{"formula": "gas-phase reaction BiMe3 + NH3 → BiMe2(NH2) + CH4", "xc": "CCSD(T)//PBE0-D3(BJ)", "remark": "not checked against measurements; the barrier from the reactants' complex may be much higher", "one-step barrier height in enthalpy at 298 K with respect to the free reactants [kJ mol⁻¹]": 184.1}
{"formula": "the gas-phase reaction BiPh3 + H2O → BiPh2(OH) + C6H6", "xc": "PBE0-D3(BJ)", "remark": "not checked against measurements; the barrier from the reactants' complex may be much higher", "one-step barrier height in enthalpy at 298 K with respect to the free reactants [kJ mol⁻¹]": 125.6, "activation entropy ΔS‡ at 298 K and 1 bar, elementary step, referenced to the isolated reactants [J/(mol K)]": -150}
{"formula": "gas-phase reaction WO2F2 + SiH4 → WO2HF + SiH3F", "xc": "ωB97M-V//PBE0-D3(BJ)", "remark": "not checked against measurements", "one-step barrier height in enthalpy at 298 K with respect to the free reactants [kJ mol⁻¹]": 62.9, "single-step Gibbs energy of the transition state relative to separated reactants at 298 K and 1 bar [kJ mol⁻¹]": 104, "single-step Gibbs energy of the transition state relative to separated reactants at 500 K and 1 bar [kJ mol⁻¹]": 133, "single-step Gibbs energy of the transition state relative to separated reactants at 700 K and 1 bar [kJ mol⁻¹]": 163}
{"formula": "the gas-phase reaction Ga(NEt2) → Ga(NHEt) + C2H4", "xc": "ωB97M(2)//PBE0-D3(BJ)", "remark": "not checked against measurements; a lower saddle may have been missed", "enthalpy of activation at 298 K (one step) [kJ mol⁻¹]": 279.1}